First-principles data

- CHCHCHC surface species on an WSi2(112) slab (tetragonal, Si-terminated): r²SCAN+rVV10//rev-vdW-DF2 (remark: the same calculation in rev-vdW-DF2 missed its lab check) energy of formation from CH4(g) and H2(g) 4.77 eV